Calculated properties

- MoTlOCl4 (C2), +1.5% biaxial strain in the (100) plane: vdW-DF-C09 largest atomic spin magnetic moment 0.730 μ_B, strain energy 1.755 meV per atom, half-trace of the in-plane stress tensor (compression negative) 0.831 GPa
- Ca2VI6 (P-31m): r²SCAN+D3(BJ)-ATM largest atomic spin magnetic moment 2.805 μ_B
- Ti2CuIn (P4/mmm), on the lattice of Ti2PdIn: HISS (remark: doubtful) largest atomic spin magnetic moment 0.998 μ_B
- antiperovskite Co3MgC (Pm-3m): OFR2 largest atomic spin magnetic moment 0.427 μ_B
- Ca2HfVN4 (P2/m), on the lattice of Ca2HfTaN4: HSE06 largest atomic spin magnetic moment 0.946 μ_B
- CuC2N2O2 (P-1): optB86b-vdW+SOC (remark: not the ground state) largest atomic spin magnetic moment 0.049 μ_B
- CoGe2I6 (C2/m): PBEsol largest atomic spin magnetic moment 2.228 μ_B
- AuCrS2 (R-3m): mBEEF largest atomic spin magnetic moment 3.068 μ_B
- EuOH (R-3m), -1.5% equibiaxial strain in (0001): r²SCANh largest atomic spin magnetic moment 6.019 μ_B, strain energy 4.888 meV per atom, half-trace of the in-plane stress tensor (compression negative) -3.949 GPa
- Fe3PdC (Pm-3m): HSE12 largest atomic spin magnetic moment 3.345 μ_B
- TiWS2Te2 (P-6m2), uniaxially strained by -1% along [11-20]: LDA largest atomic spin magnetic moment 0.131 μ_B
- Sr2K2NiO2S2 (I4/mmm), lattice fixed to that of Sr2K2NiO2Se2: HISS largest atomic spin magnetic moment 1.784 μ_B
- CoCr2SnO6 (R3): TASK largest atomic spin magnetic moment 3.115 μ_B
- CsGdS2 (P6_3/mmc): MS-B86bl largest atomic spin magnetic moment 6.826 μ_B
- TaIrCoAl (R3m), -3% equibiaxial strain in (110), other strain components zero: LDA largest atomic spin magnetic moment 1.029 μ_B
- NiVF6 (R-3), lattice fixed to that of NiWF6: HSE06 largest atomic spin magnetic moment 1.814 μ_B
- MnSiO3 (manganese metasilicate) (R-3), lattice fixed to that of MnGeO3: PBEsol largest atomic spin magnetic moment 4.210 μ_B
- CoZnSn2O6 (R3): HSE06 largest atomic spin magnetic moment 2.696 μ_B
- LiFeO2 (lithium iron(III) oxide) (C2/m): r²SCAN largest atomic spin magnetic moment 4.056 μ_B; vs lab value: LiFeO2 (tetragonal, I41/amd): ordered moment 4.5 μB (for Fe, 77 K)
- FrOsF6 (R-3m), -2% equibiaxial strain in (10-10): optB86b-vdW+SOC largest atomic spin magnetic moment 2.027 μ_B, maximum absolute m_orb over all atomic sites 0.149 μ_B
- NiPSe3 (nickel phosphorus triselenide) (C2/m), +1.2% equibiaxial strain in (001): r²SCAN+rVV10 (remark: not the ground state) largest atomic spin magnetic moment 1.373 μ_B, strain energy 3.015 meV per atom, half-trace of the in-plane stress tensor (compression negative) 1.835 GPa
- La2InFeO6 (R-3): r²SCAN (remark: not the ground state) largest atomic spin magnetic moment 4.052 μ_B
- ZnRhF6 (R-3), +1.6% equibiaxial strain in (0001): HISS largest atomic spin magnetic moment 0.719 μ_B, strain energy 0.674 meV per atom, half-trace of the in-plane stress tensor (compression negative) 0.526 GPa
- CdI2-type vanadium diiodide, uniaxially strained by +1.5% along [1-100]: GAM largest atomic spin magnetic moment 2.806 μ_B